First-principles data

At the transition-state theory on HSE06-D3(BJ)//r2SCAN+rVV10 level, the reaction O-H* + HfCp(OMe)3 → O-Hf(C5H5)(OMe)2* + MeOH (HfCp(OMe)3 = (cyclopentadienyl)trimethoxohafnium) at a full inhibitor layer of aniline (bound by aniline + OH* → C6H6N* + H2O; 4.2 per nm²), less one molecule per cell, on amorphous HfO2 with 6.7 OH per nm² (1.19 nm² cell, gas at 10 Pa) (remark: not checked against measurements; from a constrained structure, not a true saddle; one patch of a glass that a learned potential made; the top may be a constrained point on the way into the layer; with estimated vibrations) shows a log10 of the net rate per site in s⁻¹ at 150 °C, for this reaction in the absence of competing ones of 0.4, a log10 of the net rate per site in s⁻¹ at 250 °C, for this reaction in the absence of competing ones of -1.5 and a log10 of the net rate per site in s⁻¹ at 350 °C, for this reaction in the absence of competing ones of -2.8.
According to r2SCAN+rVV10, an inhibitor layer of bis(dimethylamino)dimethylsilane (bound by SiMe2(NMe2)2 + H* → SiC4H12N* + C2H7N) on amorphous MoO₃, OH coverage 4.1 nm⁻² (native MoOx model) (slab cell with a surface area of 1.46 nm²) (remark: this method missed its lab check on layers' densities and losses; one patch of a glass that a learned potential made; this layer may not form) has a saturation coverage, until sites run out or further molecules gain over 0.7 eV less than the first of 2.0 molecules per nm².
According to r2SCAN+rVV10, WF6 adsorbed on a full inhibitor layer of acetic acid (bound by AcOH → C2H3O2* + ½ H2; 7.4 per nm²), less one molecule per cell, on bare W(110) surface (slab cell with a surface area of 1.48 nm²) (remark: not checked against measurements; the adsorbed precursor is ionized, so this holds only at about one per cell) has a ΔE_ads for the molecularly adsorbed state (negative = stable) of -1.12 eV.
According to transition-state theory on rev-vdW-DF2//r2SCAN+rVV10, the reaction Ru(EtCp)2 → C14H17Ru* + H* (by C-H scission; Ru(EtCp)2 = bis(ethylcyclopentadienyl)ruthenium) at a full inhibitor layer of aniline (bound by aniline → C6H6N* + ½ H2; 3.3 per nm²), less one molecule per cell, on bare Ru(101̄0) surface (0.92 nm² surface unit cell, gas-phase pressure of 10 Pa) (remark: not checked against measurements; assumes that the H is carried off; crowded by its periodic images; its electronic state is in doubt; r2SCAN+rVV10's magnetism here may be an artefact; with estimated vibrations) has a log10 of the net rate per site in s⁻¹ at 150 °C, for this reaction in the absence of competing ones of 4.2, a log10 of the net rate per site in s⁻¹ at 250 °C, for this reaction in the absence of competing ones of 4.1 and a log10 of the net rate per site in s⁻¹ at 350 °C, for this reaction in the absence of competing ones of 4.1.
According to transition-state theory on optB88-vdW//r2SCAN+rVV10, the reaction O-[C6H11]* + Ru(EtCp)2 → O-Ru(EtCp)* + [C6H11]EtCp (Ru(EtCp)2 = bis(ethylcyclopentadienyl)ruthenium) at a full inhibitor layer of 3-hexyne (bound by hexyne + H* → C6H11*; 2.8 per nm²) on Cu2O(100) with 5.6 bridging OH per nm² (a model of copper's native oxide) (1.43 nm² cell, gas at 10 Pa) (remark: not checked against measurements; from a constrained structure, not a true saddle; the final products' energy is unknown; with estimated vibrations) has a log10 of the net rate per site in s⁻¹ at 150 °C, for this reaction in the absence of competing ones of -49.3, a log10 of the net rate per site in s⁻¹ at 250 °C, for this reaction in the absence of competing ones of -40.0 and a log10 of the net rate per site in s⁻¹ at 350 °C, for this reaction in the absence of competing ones of -33.6.
At the transition-state theory on rev-vdW-DF2//r2SCAN+rVV10 level, tricarbonyl(trimethylenemethane)ruthenium adsorbed on a full inhibitor layer of phenol (bound by phenol → C6H5O* + ½ H2; 5.6 per nm²), less one molecule per cell, on bare TiN(100) (1.78 nm² cell, gas at 10 Pa) (remark: not checked against measurements; with estimated vibrations) shows a lg θ_eq for molecular adsorption at 250 °C, with no reactions considered of -7.6.
At the transition-state theory on r2SCAN+rVV10 level, H2 adsorbed on hydroxylated monoclinic ZrO2(-111), with 4.5 bridging OH per nm², carrying the product of O-H* + Mo(MeCp)(CO)2(NO) → O-Mo(CO)2(NO)* + MeCpH (1.33 nm² cell, gas at 10 Pa) (remark: not checked against measurements; the reference surface relaxed to a lower form) shows a lg θ_eq for molecular adsorption at 250 °C, with no reactions considered of -7.0.
According to HSE06-D3(BJ)//r2SCAN+rVV10, the reaction O-H* + AlH3(NMe3) → O-AlH2(NMe3)* + H2 (AlH3(NMe3) = trihydrido(trimethylamine)aluminium) at a full inhibitor layer of (dimethylamino)trimethylsilane (bound by SiMe3(NMe2) + H* → SiC3H9* + C2H7N; 0.7 per nm²) on methylated amorphous SiO2 (a model of SiOCH), with 2.8 Si-CH3 and 1.4 OH per nm² (1.45 nm² cell) (remark: not checked against measurements; one patch of a glass that a learned potential made; the slab may have a lower form) has an apparent activation energy relative to the separated reactants of 0.91 eV, an activation barrier from the adsorbed state of 1.51 eV, a transition-state energy difference between the inhibited and uninhibited surfaces (inhibited − uninhibited, each at its best site) of 1.22 eV, an adsorbed-product state energy with respect to the isolated reactants of -0.11 eV and an overall energy change of reaction from isolated reactants to isolated products of -0.20 eV.
At the transition-state theory on r2SCAN+rVV10 level, the reaction Ru(cymene)(chd) → C16H21Ru* + H* (by C-H scission; Ru(cymene)(chd) = (1,3-cyclohexadiene)(p-cymene)ruthenium) on bare Mo(110) surface (1.12 nm² surface unit cell, gas-phase pressure of 10 Pa) (remark: this method missed its lab check on sticking probabilities; crowded by its periodic images) shows a log10 of the reverse rate constant in s⁻¹ at 250 °C of 10.0 and a log10 of the reaction probability at 250 °C of 0.0.
According to HSE06-D3(BJ)//r2SCAN+rVV10, the reaction O-H* + WOCl4 → O-WOCl3* + HCl at a full inhibitor layer of aniline (bound by aniline + OH* → C6H6N* + H2O; 4.5 per nm²), less one molecule per cell, on amorphous Al₂O₃ film surface with an areal OH density of 7.2/nm² (slab cell with a surface area of 1.11 nm²) (remark: not checked against measurements; from a constrained structure, not a true saddle; one patch of a glass that a learned potential made; the slab has a lower form; the true top may be higher) has an apparent activation energy relative to the separated reactants of 1.27 eV and a transition-state energy difference between the inhibited and uninhibited surfaces (inhibited − uninhibited, each at its best site) of 2.77 eV.
According to transition-state theory on rev-vdW-DF2//r2SCAN+rVV10, the reaction [CHO2]* + Ru(tmm)(CO)3 → [CHO2]Ru(tmm)(CO)2* + CO (Ru(tmm)(CO)3 = tricarbonyl(trimethylenemethane)ruthenium) at a full inhibitor layer of HCOOH (bound by HCOOH → CHO2* + ½ H2; 6.7 per nm²) on bare Cu(111) surface (1.48 nm² surface unit cell, gas-phase pressure of 10 Pa) (remark: not checked against measurements; an unconfirmed saddle; with estimated vibrations) has a k_B T² d ln k/dT for the reaction from the adsorbed state at 250 °C of 1.68 eV, a lg(k/s⁻¹) for the reaction starting from the adsorbed state, 250 °C of -3.6, a log10 of the reverse rate constant in s⁻¹ at 250 °C of 7.0 and a log10 of the reaction probability at 250 °C of -18.1.
According to r2SCAN+rVV10, the reaction Mo(cht)(CO)3 → C10H7MoO3* + H* (by C-H scission; Mo(cht)(CO)3 = tricarbonyl(cycloheptatriene)molybdenum) on amorphous WO₃, OH coverage 4.1 nm⁻² (native WOx model) (slab cell with a surface area of 1.46 nm²) (remark: an unconfirmed saddle; one patch of a glass that a learned potential made) has a transition-state Bader charge of the reacting O atom of -1.17 e, a transition-state Bader charge of the reacting W atom of 2.84 e, a transition-state Bader charge of the reacting C atom of -0.55 e and a transition-state Bader charge of the reacting H atom of 0.42 e.
According to transition-state theory on rev-vdW-DF2//r2SCAN+rVV10, the reaction AlMe3 → AlMe2* + Me* (AlMe3 = trimethylaluminium) on disordered RuO₂ adlayer on Ru(0001) with surface OH coverage of 3.8 per nm² (model of native RuOx on Ru) (1.57 nm² surface unit cell, gas-phase pressure of 10 Pa) (remark: this method missed its lab check on sticking probabilities; a lower, reacted state exists; includes a change of the surface's moments; includes a rearrangement of the surface; its electronic state is in doubt; no saddle was found; one patch of a glass that a learned potential made; the product can fall back, so it assumes a further step that takes 1 s) has a log10 of the net rate per site in s⁻¹ at 150 °C, for this reaction in the absence of competing ones of 4.5, a log10 of the net rate per site in s⁻¹ at 250 °C, for this reaction in the absence of competing ones of 3.7, a log10 of the net rate per site in s⁻¹ at 350 °C, for this reaction in the absence of competing ones of 0.7 and a log10 of the net rate per site in s⁻¹ at 450 °C, for this reaction in the absence of competing ones of -1.5.
According to rev-vdW-DF2//r2SCAN+rVV10, the reaction [C2H3O2]* + HfCl4 → Cl* + [C2H3O2]HfCl3* at a full inhibitor layer of acetic acid (bound by AcOH → C2H3O2* + ½ H2; 5.2 per nm²) on distorted cubic TaN(100), bare (slab cell with a surface area of 1.54 nm²) (remark: not checked against measurements; the ideal slab's distortion is peculiar to this cell) has an apparent activation energy relative to the separated reactants of 0.68 eV.
At the transition-state theory on optB88-vdW//r2SCAN+rVV10 level, the reaction O-[C3H9Si]* + Ru(EtCp)2 → O-Ru(EtCp)* + [C3H9Si]EtCp (Ru(EtCp)2 = bis(ethylcyclopentadienyl)ruthenium) at a full inhibitor layer of (dimethylamino)trimethylsilane (bound by SiMe3(NMe2) + H* → SiC3H9* + C2H7N; 2.8 per nm²) on wz-CoO(0001) with 5.7 bridging OH nm⁻², as a model of the native oxide on cobalt (1.40 nm² surface unit cell, gas-phase pressure of 10 Pa) (remark: not checked against measurements; from a constrained structure, not a true saddle; this method nearly closes the oxide's gap; with estimated vibrations) shows a lg(k/s⁻¹) for the reaction starting from the adsorbed state, 250 °C of -46.4.
According to optB88-vdW//r2SCAN+rVV10, the reaction RuH(chd)(CO)2* + H2 → RuH(chd)(CO)(H2)* + CO on Si(100)-(2×1), with one H on each dimer atom, carrying the product of Ru(chd)(CO)3 → Ru(chd)(CO)2* + CO (slab cell with a surface area of 1.18 nm²) (remark: not checked against measurements; an unconfirmed saddle; other bonds change too; the saddle may be that of another motion) has an activation barrier from the adsorbed state of 1.74 eV and an apparent activation energy relative to the separated reactants of 1.66 eV.
At the rev-vdW-DF2//r2SCAN+rVV10 level, the reaction Hf(NMe2)4 → Hf(NMe2)3* + NMe2* (Hf(NMe2)4 = tetrakis(dimethylamido)hafnium) at a full inhibitor layer of pyridine (bound by pyridine → C5H4N* + ½ H2; 4.2 per nm²), less one molecule per cell, on bare Pt(111) surface (slab cell with a surface area of 1.67 nm²) (remark: not checked against measurements; from a constrained structure, not a true saddle) shows an apparent activation energy relative to the separated reactants of 1.76 eV, an activation barrier from the adsorbed state of 2.43 eV and a transition-state energy difference between the inhibited and uninhibited surfaces (inhibited − uninhibited, each at its best site) of 4.32 eV.
According to transition-state theory on r2SCAN+rVV10, the reaction Ru(tmm)(CO)3 → C7H5O3Ru* + H* (by C-H scission; Ru(tmm)(CO)3 = tricarbonyl(trimethylenemethane)ruthenium) at a full inhibitor layer of butylphosphonic acid (bound by BuPO3H2 → PC4H10O3* + ½ H2; 5.4 per nm²) on bare Co(0001) surface (1.47 nm² surface unit cell, gas-phase pressure of 10 Pa) (remark: not checked against measurements; from a constrained structure, not a true saddle; the inhibitors move aside, over an unknown barrier; with estimated vibrations) has a log10(A / s⁻¹) for the reaction from the adsorbed state at 250 °C of 12.2 and a lg(k/s⁻¹) for the reaction starting from the adsorbed state, 250 °C of -57.5.